Calculated properties

MgTi2C (space group R-3m), +5.4% [11-20]/[0001] shear strain
functional: DFT-r2SCAN
density of states within about 0.2 eV of the Fermi energy: 0.435 states/eV per atom
average Fermi velocity: 3.345 10⁵ m/s
strain energy per atom: 2.065 meV per atom
shear stress τ: 1.273 GPa

MnNF (space group Pmn21), at 8 GPa
functional: DFT-HSE06
theoretical min. direct gap: 1.298 eV
largest on-site spin moment: 2.777 μ_B

TiZnPb2 (space group P4/mmm)
functional: DFT-PBEsol
elastic constant C33: 120.1 GPa
elastic constant C44: 20.25 GPa
ν_VRH: 0.374
polycrystalline longitudinal sound velocity: 3.114 km/s
transverse sound velocity vt of the polycrystalline aggregate: 1.395 km/s
θD^el: 168.9 K

AlAsO4 (aluminum orthoarsenate) (space group C2221)
functional: DFT-PBEsol
bulk modulus B0: 14 GPa
lab value: AlAsO4 (trigonal, P3121): bulk modulus 36 GPa

Sr2Mn4Si3Ge (space group Amm2)
functional: DFT-r2SCAN
remark: doubtful: the cells may be in different spin or electronic states, so their differences needn't come from the stated change
magnetic moment: 1.6 Bohr magnetons per atom

CsKMoOF5 (space group Imm2), -2% (010) biaxial strain
functional: DFT-HSE06
mean atomic volume: 20 A^3/atom

Sr2CoNbO6 (space group Fm-3m)
functional: vdW-DF3-opt2
remark: doubtful
reciprocal of the direction-averaged inverse hole effective mass: 2.990 mₑ

V2Se3SH2 (space group R3m)
functional: r2SCAN+D3(BJ)
mean atomic volume: 14 A^3/atom

Co8Sn (space group I4/mmm), NM calculation
functional: DFT-r2SCAN
mean atomic volume: 11 A^3/atom

Zr2AuGa3 (space group R-3m), -1.2% (11-20) biaxial strain
functional: PET-MAD-S 1.6 (machine-learned potential)
strain energy per atom: 4.532 meV per atom
average of the two in-plane principal stresses (tension taken as positive): -3.547 GPa

Hf2OsIn (space group P4/mmm), lattice parameters set to Hf2FeIn values
functional: HSE12
remark: doubtful
average Fermi velocity: 4.283 10⁵ m/s

Mn2PtAl3 (space group Pmmm), 90° spin spiral
functional: DFT-HSE06
magnetic moment: 0.0 Bohr magnetons per atom

Hf2Zr2C3O (space group R-3m), at 15 gigapascals
functional: DFT-r2SCAN
mean atomic volume: 12 A^3/atom

GeSi6C3 (space group R3m), at 4.5 gigapascals
functional: r2SCAN+rVV10
mean atomic volume: 13 A^3/atom

PdRu5Ge3 (space group Amm2), lattice parameters set to PdPt5Ge3 values
functional: DFT-PBEsol
density of states within about 0.2 eV of the Fermi energy: 1.214 states/eV per atom
spin polarization near EF: -14.60 %
largest on-site spin moment: 0.321 μ_B

Zr6FeCu5 (space group Immm), lattice parameters set to Zr6FeCd5 values
functional: DFT-PBEsol
⟨dNN⟩: 2.877 Å
average Cu-site bond length (14 nearest neighbors): 3.168 Å

half-Heusler TiPdGe
functional: DFT (LDA)
remark: doubtful: it includes the strain energy of another functional's geometry
ΔE (vs. Pnma phase): 102.5 meV per atom

VAs2 (space group I4/mmm)
functional: DFT-PBEsol
elastic constant C13: 101.1 GPa
elastic constant C33: 173.2 GPa
elastic constant C44: 61.98 GPa
ν_VRH: 0.276
polycrystalline longitudinal sound velocity: 5.580 km/s
transverse sound velocity vt of the polycrystalline aggregate: 3.106 km/s

EuCu2Al (space group R-3m)
functional: DFT-PBEsol
mean atomic volume: 19 A^3/atom

Ti2CoCu (space group P4/mmm)
functional: DFT-r2SCAN
remark: doubtful
formation energy per atom: -0.2 eV per atom

Ag2CdGeTe3Se (space group Cm)
functional: DFT-PBEsol
mean atomic volume: 30 A^3/atom

alpha-TiAu, under uniaxial strain of -1.6% in the [001] direction
functional: SCAN
density of states within about 0.2 eV of the Fermi energy: 0.520 states/eV per atom
average Fermi velocity: 4.075 10⁵ m/s
strain energy per atom: 1.501 meV per atom
σ (uniaxial, tension positive): -2.145 GPa

Ag8Ga (space group I4/mmm)
functional: DFT-r2SCAN
density: 10.05 g/cm3
⟨dNN⟩: 2.850 Å
cell parameter a: 8.612 Å
c: 4.157 Å
average Ga-site bond length (12 nearest neighbors): 2.880 Å

Sr2Li2TiSe5 (space group C2/m)
functional: DFT-r2SCAN
average Li-site bond length (4 nearest neighbors): 2.526 Å